ScInSnI6 (P312) was studied in r2SCAN+rVV10 shifted to the HSE06 gap, where its theoretical E_onset − Eg equals 0.15 eV, its threshold energy for direct absorption of 10 per micrometer equals 2.72 eV, its absorption coefficient at 589 nm from direct transitions equals 0.00 per μm and its ideal solar cell efficiency η (thickness L = 0.5 μm, direct absorption) equals 11.1 %.
Hg2NBr (P63/mmc) was studied in r2SCAN+rVV10 shifted to the HSE06 gap, where its theoretical E_onset − Eg equals 1.01 eV, its threshold energy for direct absorption of 10 per micrometer equals 3.81 eV, its absorption coefficient at 589 nm from direct transitions equals 0.00 per μm and its ideal solar cell efficiency η (thickness L = 0.5 μm, direct absorption) equals 2.8 %.
CrZrTiO6 (P42nm) was studied in r2SCAN+U shifted to the HSE06 gap, where its theoretical E_onset − Eg equals 0.05 eV, its threshold energy for direct absorption of 10 per micrometer equals 2.11 eV, its absorption coefficient at 589 nm from direct transitions equals 9.9 per μm and its ideal solar cell efficiency η (thickness L = 0.5 μm, direct absorption) equals 26.8 %.
BaSr2In2O6 (I4/mmm) was studied in r2SCAN shifted to the HSE06 gap, where its theoretical E_onset − Eg equals 0.78 eV, its threshold energy for direct absorption of 10 per micrometer equals 4.62 eV, its absorption coefficient at 589 nm from direct transitions equals 0.00 per μm and its ideal solar cell efficiency η (thickness L = 0.5 μm, direct absorption) equals 4.0 %.
Within r2SCAN shifted to the HSE06 gap, TaVCo2Ge2 (Pm) is found to have a theoretical E_onset − Eg of 0.49 eV, a threshold energy for direct absorption of 10 per micrometer of 2.27 eV, an absorption coefficient at 589 nm from direct transitions of 1.9 per μm and an ideal solar cell efficiency η (thickness L = 0.5 μm, direct absorption) of 17.1 %.
Within r2SCAN+rVV10 shifted to the HSE06 gap, NaRuH2Cl8 (C2/m) is found to have a theoretical E_onset − Eg of 0.03 eV, a threshold energy for direct absorption of 10 per micrometer of 2.06 eV, an absorption coefficient at 589 nm from direct transitions of 12 per μm and an ideal solar cell efficiency η (thickness L = 0.5 μm, direct absorption) of 25.6 %.
Cs2MnPo2 (Ibam) was studied in r2SCAN+rVV10 shifted to the HSE06 gap, where its theoretical E_onset − Eg equals 0.22 eV, its threshold energy for direct absorption of 10 per micrometer equals 2.98 eV, its absorption coefficient at 589 nm from direct transitions equals 0.00 per μm and its ideal solar cell efficiency η (thickness L = 0.5 μm, direct absorption) equals 9.7 %.
VFe4AlSi2 (R-3m) was studied in r2SCAN shifted to the HSE06 gap, where its theoretical E_onset − Eg equals 0.30 eV, its threshold energy for direct absorption of 10 per micrometer equals 1.84 eV, its absorption coefficient at 589 nm from direct transitions equals 29 per μm and its ideal solar cell efficiency η (thickness L = 0.5 μm, direct absorption) equals 22.5 %.